According to DFT-HSE06, the (010) surface of La2MgPtO6 (P21/c) (ending in 2 O over La, from the bulk band edges) has an ionization potential of 6.21 eV.